First-principles data

We ran GGA-PBEsol on NiCu$_2$Al$_3$(101) in P4/mmm (11.2 Å film) and found that its surface energy σ is 1.74 J m⁻². We ran GGA-PBEsol on Sr$_3$PdSn$_3$Bi$_2$(10$\bar{1}$0) in P$\bar{6}$2m (21.2 Å film) and found that its surface energy σ is 0.48 J m⁻². We ran r²SCAN on HgZn$_4$SeTe$_4$(11$\bar{2}$0) in R3m (4.3 Å film) and found that its surface energy σ is 0.20 J m⁻². We ran vdW-DF-C09 on YScIr(10$\bar{1}$0) in P$\bar{6}$2m (6.1 Å film) (remark: doubtful: it includes the strain energy of another functional's geometry) and found that its surface energy σ is 1.71 J m⁻². We ran GGA-PBEsol on the (100) surface of Ru4FeIr4 in I4/mmm (8.0 Å film) and found that its surface energy σ is 3.43 J m⁻². We ran MACE-MPA-0 (machine-learned potential) on the (100) surface of Ti2NiZn5 in I4/mmm (9.6 Å film) and found that its surface energy σ is 1.38 J m⁻². When Ti$_3$Ir$_2$NiGa$_3$(10$\bar{1}$0) in P$\bar{6}$2m (12.3 Å film) is calculated with GGA-PBEsol, the surface energy σ is 2.58 J m⁻². We ran GAM on the (10-10) surface of AuAg5 in P-62m (4.3 Å film) (remark: doubtful: it includes the strain energy of another functional's geometry) and found that its surface energy σ is 0.68 J m⁻². When TaNi$_4$Ga(100) in C2/m (8.5 Å film) is calculated with vdW-DF2 (remark: doubtful: it includes the strain energy of another functional's geometry), the surface energy σ is 1.20 J m⁻². When Ti$_4$TaRu(010) in C2/m (6.7 Å film) is calculated with GGA-PBEsol, the surface energy σ is 2.28 J m⁻². We ran GGA-PBEsol on B2 RhGa(110) in Pm$\bar{3}$m (4.2 Å film) and found that its surface energy σ is 1.72 J m⁻². When the (001) surface plane of orthorhombic Ca2AgN in Cmcm, orthorhombic (9.8 Å film) is calculated with HSE (remark: doubtful: it includes the strain energy of another functional's geometry), the surface energy σ is 0.59 J m⁻².